Simulation summary

Within PBEsol at r2SCAN's lattice, Cu_i–C_O in quartz (silicon dioxide) (space group P3_221) (charge -1, C1 symmetry, atom: the defect's C, with 3 Si as neighbours) is found to have an Einstein frequency along the stiffest axis (all other atoms fixed) of 1030 1/cm. Within DFT (r2SCAN), Si_Hf–Al_Hf in polar orthorhombic hafnia (space group Pca2_1) (charge -3, C1 symmetry, atom: the defect's Si, with 3 O and 1 Hf as neighbours) is found to have an Einstein frequency along the stiffest axis (all other atoms fixed) of 544 1/cm, an Einstein-oscillator wavenumber ν̃_E for one atom vibrating along its second-stiffest axis in an otherwise rigid lattice of 497 1/cm and a single-atom vibrational frequency in the softest direction with all other atoms frozen of 427 1/cm. N_O–Ge_Zr in baddeleyite (zirconium dioxide) (charge -1, at a 4-fold site of O, C1 symmetry, atom: the defect's N, with 1 Ge, 3 Zr and 3 O as neighbours) was studied in HSE06 at r2SCAN's lattice, where its Einstein frequency along the stiffest axis (all other atoms fixed) equals 681 1/cm. Al on Si's site next to a vacancy of O in Si2N2O (space group Cmc21) (charge +1, C1 symmetry, atom: the defect's Al, with 3 N as neighbours) was studied in DFT (r2SCAN), where its Einstein frequency along the stiffest axis (all other atoms fixed) equals 651 1/cm, its Einstein-oscillator wavenumber ν̃_E for one atom vibrating along its second-stiffest axis in an otherwise rigid lattice equals 621 1/cm and its single-atom vibrational frequency in the softest direction with all other atoms frozen equals 212 1/cm. Te_Si–N_Si in diamond cubic silicon (charge +1, C3v symmetry, atom: the defect's N, with 3 Si as neighbours) was studied in DFT (r2SCAN), where its Einstein frequency along the stiffest axis (all other atoms fixed) equals 613 1/cm, its Einstein-oscillator wavenumber ν̃_E for one atom vibrating along its second-stiffest axis in an otherwise rigid lattice equals 605 1/cm and its single-atom vibrational frequency in the softest direction with all other atoms frozen equals 350 1/cm. Within DFT (r2SCAN), a N_Si center in beta-silicon nitride (charge 0, C1 symmetry, atom: the defect's N, with 3 N as neighbours) (remark: further local modes may be missing) is found to have an Einstein frequency along the stiffest axis (all other atoms fixed) of 754 1/cm, an Einstein-oscillator wavenumber ν̃_E for one atom vibrating along its second-stiffest axis in an otherwise rigid lattice of 723 1/cm and a single-atom vibrational frequency in the softest direction with all other atoms frozen of 499 1/cm. Within DFT (r2SCAN), a H_i center in B3 aluminum arsenide (charge +1, Cs but nearly C3v symmetry, atom: the defect's H, with 1 As and 1 Al as neighbours) is found to have an Einstein frequency along the stiffest axis (all other atoms fixed) of 2130 1/cm, an Einstein-oscillator wavenumber ν̃_E for one atom vibrating along its second-stiffest axis in an otherwise rigid lattice of 284 1/cm and a single-atom vibrational frequency in the softest direction with all other atoms frozen of 277 1/cm. A H_i center in BN (boron nitride) (space group F-43m) (charge -1, C3v symmetry, atom: the defect's H, with 1 B as neighbours) was studied in DFT (r2SCAN), where its Einstein frequency along the stiffest axis (all other atoms fixed) equals 2584 1/cm, its Einstein-oscillator wavenumber ν̃_E for one atom vibrating along its second-stiffest axis in an otherwise rigid lattice equals 1880 1/cm and its single-atom vibrational frequency in the softest direction with all other atoms frozen equals 1869 1/cm. Within RPBE at r2SCAN's lattice, a P_O center in InGaZnO4 (IGZO) (space group P2/m) (Ga and Zn ordered in rows, charge -1, Cs symmetry, atom: the defect's P, with 1 Zn and 3 In as neighbours) (remark: the structure may be metastable in r2SCAN) is found to have an Einstein frequency along the stiffest axis (all other atoms fixed) of 491 1/cm. O_i–Si_C in 4H-silicon carbide (4H polytype, charge -2, Cs symmetry, atom: the defect's O, with 3 Si as neighbours) was studied in HSE06 at r2SCAN's lattice, where its Einstein frequency along the stiffest axis (all other atoms fixed) equals 697 1/cm. Within DFT (r2SCAN), V_Al–N_O in α-aluminum oxide (charge +4, C1 symmetry, atom: the defect's N, with 3 O as neighbours) is found to have an Einstein frequency along the stiffest axis (all other atoms fixed) of 1316 1/cm, an Einstein-oscillator wavenumber ν̃_E for one atom vibrating along its second-stiffest axis in an otherwise rigid lattice of 1041 1/cm and a single-atom vibrational frequency in the softest direction with all other atoms frozen of 546 1/cm. Al on C's site next to interstitial H in C (space group Fd-3m) (charge 0, Cs symmetry, atom: the defect's H, with 1 C and 1 Al as neighbours) was studied in DFT (r2SCAN), where its Einstein frequency along the stiffest axis (all other atoms fixed) equals 2781 1/cm, its Einstein-oscillator wavenumber ν̃_E for one atom vibrating along its second-stiffest axis in an otherwise rigid lattice equals 2094 1/cm and its single-atom vibrational frequency in the softest direction with all other atoms frozen equals 975 1/cm. Within RPBE at r2SCAN's lattice, a N_Al center in w-aluminum nitride (charge 0, Cs symmetry, atom: the defect's N, with 3 N as neighbours) is found to have an Einstein frequency along the stiffest axis (all other atoms fixed) of 614 1/cm. Within DFT (r2SCAN), H_i–B_Ge in zincblende Si0.5Ge0.5 (an ordered alloy, charge 0, C3v symmetry, atom: the defect's B, with 1 H and 3 Si as neighbours) is found to have an Einstein frequency along the stiffest axis (all other atoms fixed) of 581 1/cm, an Einstein-oscillator wavenumber ν̃_E for one atom vibrating along its second-stiffest axis in an otherwise rigid lattice of 580 1/cm and a single-atom vibrational frequency in the softest direction with all other atoms frozen of 524 1/cm. Within DFT (r2SCAN), interstitial H next to interstitial H in 2H-WS2 (space group P63/mmc) (2H polytype, at the measured lattice, charge 0, C2h symmetry, atom: the other of the defect's two H, with 1 H as neighbours) is found to have an Einstein frequency along the stiffest axis (all other atoms fixed) of 2967 1/cm, an Einstein-oscillator wavenumber ν̃_E for one atom vibrating along its second-stiffest axis in an otherwise rigid lattice of 600 1/cm and a single-atom vibrational frequency in the softest direction with all other atoms frozen of 459 1/cm. Within DFT (r2SCAN), a Si_N center in wurtzite gallium(III) nitride (space group P6_3mc) (charge 0, Cs but nearly C3v symmetry, atom: the defect's Si, with 4 Ga as neighbours) is found to have an Einstein frequency along the stiffest axis (all other atoms fixed) of 454 1/cm, an Einstein-oscillator wavenumber ν̃_E for one atom vibrating along its second-stiffest axis in an otherwise rigid lattice of 414 1/cm and a single-atom vibrational frequency in the softest direction with all other atoms frozen of 373 1/cm.